Computed values

| compound | space group | functional | ΔE_f [eV per atom] |
|---|---|---|---|
| Ti2VFe3 | #164 | PET-OMat-S (machine-learned potential) | -0.3 |